Simulation summary

Zn2Sc2S5 (C2/c, #15)
functional: r2SCAN+rVV10
density: 3.48 g/cm3
energy relative to competing phases: 106 meV atom⁻¹
cohesive energy: 4.58 eV atom⁻¹

RhOF (Pmn2_1, #31)
functional: r2SCAN+U
average volume per atom: 11.1 Å³ per atom

WPN3 (R3m, #160)
functional: r2SCAN+rVV10
density: 8.38 g/cm3
cohesive energy: 5.44 eV atom⁻¹
N(E_F): 0.211 per eV per atom

Cd5InSb2As3 (010) (Cc, #9)
functional: r2SCAN+rVV10
E_surf: 0.59 J/m²